{"formula": "LuPdPb", "sg": "#189", "xc": "r2SCAN meta-GGA", "total magnetic moment per atom [Bohr magnetons per atom]": 0.0}
{"formula": "NaH2SI", "sg": "Pmma", "xc": "HSE06+D3", "total magnetic moment per atom [Bohr magnetons per atom]": 0.0}
{"formula": "ScNbIr₂Bi₂", "sg": "#122", "xc": "r2SCAN+rVV10", "total magnetic moment per atom [Bohr magnetons per atom]": 0.0}
{"formula": "AsTeI", "sg": "#160", "xc": "HSE06+D3", "total magnetic moment per atom [Bohr magnetons per atom]": 0.0}